| Formula | Space group | Case | Method | Result |
|---|---|---|---|---|
| GeO2 (germanium dioxide) | - | thin (001)-oriented layer, approx. thickness 9 Å, Se instead of the outermost O | PBE | mean nearest-neighbour (NN) spacing 1.973 angstrom; thickness between the outermost atoms 10.49 angstrom; substituent–host nearest-neighbor distance in the film 2.347 angstrom |
| As2Cu3Pd | #115 | (001) surface plane, 5.9 Å thin film | LDA | mean nearest-neighbour (NN) spacing 2.578 angstrom; extent of the slab's atomic coordinates along the surface normal 3.698 angstrom; minimum interatomic distance 2.547 angstrom |